DFT results

We ran r2SCAN with HSE06 band edges on Cl on the O site (Cl_O) in SrZr₆O₂F₂₂ (space group P6₃mc, #186) (2b site at fractional coordinates 1/3, 2/3, 0.35, optimal growth conditions for forming this defect) (remark: The perfect crystal gains by a distortion that a defect or a carrier set off in another calculation, so it is probably unstable at 0 K, and these numbers are for the undistorted form) and found that its formation energy with the Fermi level at midgap is -1.20 eV.